With rev-vdW-DF2, we obtain for the reaction Zn(C2H5)* + H* → Zn* + C2H6* on W(110) (remark: a lower path, on which other bonds change too, may exist) a length of the breaking Zn-C bond in the transition state of 2.25 angstrom, a TS C···H distance (bond formation) of 1.61 angstrom, a modulus of the imaginary harmonic frequency of the transition structure on a rigid slab of 1282 cm-1, a net charge on the adsorbate at the saddle point (Bader partitioning) of -0.15 e and a ZPE correction to E$_{a}$,fwd of -0.08 eV.
With rev-vdW-DF2, we obtain for the reaction Zn(C2H5)2* → Zn(C2H5)* + C2H5* on Ir(111) precovered with 15.5 Zn per nm² (1.03 nm² cell) a length of the breaking Zn-C bond in the transition state of 2.30 angstrom, a modulus of the imaginary harmonic frequency of the transition structure on a rigid slab of 46 cm-1, a net charge on the adsorbate at the saddle point (Bader partitioning) of -0.17 e and a ZPE correction to E$_{a}$,fwd of -0.01 eV.